Simulation summary

1. β-trisilicon tetranitride, vacancy–Mg defect pair (V_N–Mg_Si), most favourable atomic arrangement for each defect charge: hybrid DFT (HSE06) (remark: not checked against measurements) Fermi level above EV at which the stable charge state changes between +1 and -1, for a hydrostatic volume change of -1.5% 1.209 eV, Fermi level above EV at which the stable charge state changes between +1 and -1, for a hydrostatic volume change of +1.5% 1.389 eV, ε(+1/-1) − E_VBM at -2% biaxial (001) strain 1.034 eV, defect level E(+1/-1) − Ev in the most stable orientation, uniaxially stressed along [100] to -1% strain 1.267 eV, defect level E(+1/-1) − Ev in the most stable orientation, uniaxially stressed along [100] to +1% strain 1.338 eV
2. β-carborundum, B–B defect pair (B_C–B_C), most favourable atomic arrangement for each defect charge: hybrid DFT (HSE06) (remark: not checked against measurements) Fermi level above EV at which the stable charge state changes between 0 and -1, for a hydrostatic volume change of -1.5% 1.224 eV, Fermi level above EV at which the stable charge state changes between 0 and -1, for a hydrostatic volume change of +1.5% 1.163 eV, Ev-referenced 0/-1 charge-state transition energy at -2% biaxial strain in the (001) plane, most favourable orientation 1.379 eV, Ev-referenced 0/-1 charge-state transition energy at +2% biaxial strain in the (001) plane, most favourable orientation 1.079 eV, defect level E(0/-1) − Ev in the most stable orientation, uniaxially stressed along [110] to -1% strain 1.269 eV, defect level E(0/-1) − Ev in the most stable orientation, uniaxially stressed along [110] to +1% strain 1.162 eV